Computed values

Compound	Symmetry	Case	Theory	Remark	Calculated band gap [eV]	observed
Zr2RuPd	Fm-3m	-	MS2	-	0.00	-
Zr2TeSe6	C2/m, No. 12	-	HSE06	-	1.12	-
Al3InAs4	P-43m, No. 215	-	BLYP	-	0.82	-
Nb3Mo2WB6	C2	-	rev-vdW-DF2	-	0.00	-
BaRh2O6	P-31m	-	WC	-	0.00	-
Cd2AuZn3	R-3m	-	LAK	-	0.00	-
SnPbHgO2Cl2	Cm, No. 8	-	LDA	-	1.85	-
iron tetrafluoride	Cmmm, No. 65	uniaxial [100] strain of -0.75%	PBEsol+SOC	not the ground state	0.15	-
Pb4Se3Te	Imm2, No. 44	-	GW (G0W0 from HSE06)	-	1.57	-
Mg2AsN3	Cmc21, No. 36	-	LDA	-	2.78	-
Cs2Li2SeTe	P4mm, No. 99	-	AM05	-	2.35	-
Ga5Al3N7Sb	P3m1	-	LAK	-	0.00	-
magnesium nitride	P63/mmc, No. 194	-2.25% equibiaxial strain in (0001), other strain components zero	HSE12	-	3.15	unstrained Mg3N2 (anti-bixbyite, Ia-3): band gap = 2.8 eV
SrZnSi2N4	I-4, No. 82	keeping the CaZnSi2N4 lattice	HSE06	-	3.52	-
MgCeSn	I4/mmm	+3% biaxial strain in the (100) plane, other dimensions held	LDA	-	0.00	-
Pb2AlNbO6	Fm-3m	-	LAK	-	3.05	-